DFT results

| crystal | symmetry | case | theory | remark | result | experiment |
|---|---|---|---|---|---|---|
| CdBe₇S₅Se₃ | P3m1, #156 | +1.5% biaxial strain in the (0001) plane | DFT (PBEsol) | - | min. optical phonon freq. at Γ (imag. as negative) 38.34 cm-1; ε∞ (isotropic average) 5.810; mean long-wavelength refractive index 2.410; Δn (ne − no) 0.040 | - |
| M'-gadolinium orthotantalate | - | +4.5% shear strain between [010] and [100] | DFT (r2SCAN) | - | min. optical phonon freq. at Γ (imag. as negative) 105.0 cm-1 | - |
| WTiSi₃C₅ | P3m1, #156 | - | HISS | doubtful: the cell's symmetry or starting geometry may have kept it from a lower structure | min. optical phonon freq. at Γ (imag. as negative) -150.1 cm-1 | - |
| RaAu2Br6 | Immm | - | DFT (PBEsol) | - | min. optical phonon freq. at Γ (imag. as negative) 21.92 cm-1 | - |
| Ta4CoP | I422 | - | DFT (PBEsol) | - | min. optical phonon freq. at Γ (imag. as negative) 98.68 cm-1 | - |
| KSrSb | F4̄3m, #216 | - | DFT (r2SCAN) | - | min. optical phonon freq. at Γ (imag. as negative) 106.2 cm-1; average lattice thermal conductivity at 300 K 3.345 W m-1 K-1; isotropic average of the lattice thermal conductivity tensor at 300 K in the absence of isotopic disorder 3.363 W m-1 K-1 | - |
| vacancy-ordered double perovskite Rb2SnCl6 | Fm-3m | +1% uniaxial strain along [001] | DFT (PBEsol) | - | min. optical phonon freq. at Γ (imag. as negative) 10.58 cm-1; ε∞ (isotropic average) 2.953; mean long-wavelength refractive index 1.718; Δn (ne − no) -0.001 | unstrained Rb2SnCl6 (Fm-3m): refractive index 1.658 (at 589 nm) |
| CuAg | P6̄m2, #187 | - | DFT (PBEsol) | - | min. optical phonon freq. at Γ (imag. as negative) 95.28 cm-1; phonon-induced electrical resistivity parallel to the basal plane at 300 K 3.377 micro-ohm cm; e-ph resistivity at 300 K (I ∥ c) 3.283 micro-ohm cm; e-ph coupling constant 0.217; conduction-electron mean free path at 300 K 24.50 nm | - |